Simulation summary

Ni1 Pt5 Rh4 in P3m1, No. 156 (lattice fixed to that of Rh4NiCu5) was studied in r²SCAN, where its electronic density of states near the Fermi level (within about 0.2 eV) equals 1.356 states/eV per atom, its degree of spin polarisation around EF equals -2.52 % and its largest atomic spin magnetic moment equals 0.954 μ_B.

Within GGA-PBEsol, magnesium hexafluorostannate (MgSnF6) in P312, No. 149 is found to have a calculated band gap of 4.94 eV.

BaSbO3 in Pm-3m (at 2 GPa) was studied in vdW-DF2, where its Hill-averaged Poisson ratio equals 0.262, its longitudinal wave speed cL in a polycrystal equals 5.785 km s⁻¹, its transverse wave speed cT in a polycrystalline solid equals 3.285 km s⁻¹ and its θD^el equals 430.0 K.

Al1 B5 N6 in P3m1, No. 156 (under biaxial strain of -3.6% in the (10-10) plane) was studied in GGA-PBEsol, where its volume equals 6.2 Å³/atom.

CoRuNi2 in Pmm2 (Pmm2 order) was studied in GGA-PBEsol, where its calculated band gap equals 0.00 eV.

Al3 Fe2 Ga1 in C2, No. 5 was studied in WC, where its formation enthalpy equals -0.27 eV per atom.

Within PBEsol+DMFT, Co1 Cu1 Ru2 Ti4 in Amm2, No. 38 is found to have a largest long-lived d-shell local moment in the paramagnetic state of 0.327 μ_B, a maximum short-time (τ = 0) d-shell moment of 1.604 μ_B and a m*/m_band of 1.278.

Within HSE, Ag1 Ir6 Pt1 in P4/mmm, No. 123 is found to have a bulk modulus B0 of 325 GPa.